At the transition-state theory on optB88-vdW//r²SCAN+rVV10 level, the reaction O-H* + MoOCl4 → O-MoOCl3* + HCl at a full inhibitor layer of trimethoxy(propyl)silane (bound by Si(nPr)(OMe)3 + H* → SiC5H13O2* + CH4O; 2.8 per nm²), less one molecule per cell, on a-SiO2 with an OH site density of 4.1 sites/nm² (1.45 nm² slab cell, gas phase at 10 Pa) (remark: not checked against measurements; one patch of a glass that a learned potential made; the slab has a lower form; with estimated vibrations) shows a Arrhenius activation energy of the reaction from the adsorbed state (400 °C) of 0.73 eV, a log10 of the rate constant of the reaction from the adsorbed state in s⁻¹ (400 °C) of 6.3, a log10 of the reverse rate constant in s⁻¹ (400 °C) of 9.6, a Arrhenius activation energy of desorption of the gaseous product (400 °C) of 0.65 eV, a log10 of the rate constant of desorption of the gaseous product in s⁻¹ (400 °C) of 10.8 and a log10 of the reaction probability per collision (400 °C) of -2.2.